SnGe2Pb2 in Cm by HISS → electronic density of states near the Fermi level (within about 0.2 eV) 0.084 states/eV per atom